Calculations on NaBC₂O₆ [C2] with DFT-r2SCAN yield a density of 2.19 g/cm³, an energy above competing phases of 5 meV/atom and a cohesive energy of 5.77 eV/atom.
With r²SCAN+rVV10, we obtain for PbRuO₃ [Fd-3m] (non-spin-polarized) a density of 8.95 g/cm³, a cohesive energy of 4.85 eV/atom and a states at Fermi level of 0.764 per eV per atom.
Calculations on Mn7O6F2 [Cm] with r²SCAN+U yield a density of 3.95 g/cm³ and an energy above competing phases of 120 meV/atom.
With DFT-PBEsol, we obtain for Ra₂AcBiO₆ [R-3] a density of 9.12 g/cm³.
As measured, BiAsO4 (phase not stated) has a density of 7.14 g/cm³. With DFT-r2SCAN, we obtain for bismuth arsenate [P2₁/m] a density of 6.48 g/cm³ and a cohesive energy of 4.17 eV/atom.
With DFT-r2SCAN, we obtain for Pd₂AgCd [Fm-3m] a density of 10.91 g/cm³, a cohesive energy of 3.33 eV/atom and a states at Fermi level of 0.244 per eV per atom.
With DFT-r2SCAN, we obtain for ScCu2Be [Fm-3m] a density of 5.65 g/cm³, a cohesive energy of 4.00 eV/atom and a states at Fermi level of 0.56 per eV per atom.
Experiment gives Mo3Si (Pm-3n) a density of 8.97 g/cm³ (cubic, theoretical density). With DFT-r2SCAN, we obtain for A15 trimolybdenum silicide [Pm-3n] a density of 9.00 g/cm³, an energy above competing phases of -63 meV/atom, a cohesive energy of 5.72 eV/atom and a states at Fermi level of 0.44 per eV per atom.
With DFT-r2SCAN, we obtain for NiBeSi [Pnma] (non-spin-polarized) a density of 5.24 g/cm³, a cohesive energy of 4.66 eV/atom and a states at Fermi level of 0.25 per eV per atom.
With DFT-r2SCAN, we obtain for UTa2B6 [P6/mmm] a density of 12.53 g/cm³, an energy above competing phases of -49 meV/atom, a cohesive energy of 7.26 eV/atom and a states at Fermi level of 0.37 per eV per atom.
With DFT-r2SCAN, we obtain for Sc₂HfCu₂P₄ [P-3m1] (non-spin-polarized) a density of 5.62 g/cm³, a cohesive energy of 5.08 eV/atom and a states at Fermi level of 0.26 per eV per atom.
Experimentally, TaIr3 (Pm-3m) has a density of 20.6 g/cm³ (approximate). With DFT-PBE, we obtain for TaIr₃ [P6₃/mmc] a density of 20.84 g/cm³, a cohesive energy of 8.21 eV/atom and a states at Fermi level of 0.37 per eV per atom.
With optB86b-vdW, we obtain for GeAs4Te7 [P-3m1] a density of 6.33 g/cm³ and an energy above competing phases of 1 meV/atom.
With r²SCAN+rVV10, we obtain for Pr3Zr2Sb3 [P4/mmm] a density of 6.91 g/cm³, an energy above competing phases of 58 meV/atom and a states at Fermi level of 0.60 per eV per atom.
Measurements on PbSc2Se4 (orthorhombic) find a density of 5.9808 g/cm³ (calculated from lattice parameters, X-ray diffraction). Calculations on PbSc₂Se₄ [Cmcm] with r²SCAN+rVV10 yield a density of 5.95 g/cm³, an energy above competing phases of 19 meV/atom and a cohesive energy of 4.77 eV/atom.
With DFT-r2SCAN, we obtain for cubic rubidium lead fluoride a density of 5.25 g/cm³, an energy above competing phases of 66 meV/atom and a cohesive energy of 3.86 eV/atom.